* monoclinic ZrNb5 [P2/m], uniaxially strained by +1.5% along [010]: ADP (force field) mean atomic volume 19 Å^3/atom
* trigonal KAgBr2 [P-3m1]: PBEsol mean atomic volume 28 Å^3/atom